Simulation summary

Ba$_2$FeSbO$_6$ (space group P4/mmm, tetragonal), pair: Fe Sb; PET-OMATPES, in a cluster expansion on structures that the potential relaxed and DFT didn't; ordering energy ΔE$_{ord}$ (CE trained on ML potential energies) 12 meV per atom